Simulation summary

We ran r2SCAN on Zn3BeS4 in I-42m and found that its effective longitudinal optical phonon frequency is 47 meV. We ran HSE06 + spin-orbit coupling on BiScSe3 in R3m and found that its undoped conductivity σ divided by scattering time τ at 300 K is 4.5e-06 ×10¹⁸ per Ω m s, its undoped conductivity σ divided by scattering time τ at 600 K is 0.0056 ×10¹⁸ per Ω m s and its undoped conductivity σ divided by scattering time τ at 900 K is 0.079 ×10¹⁸ per Ω m s.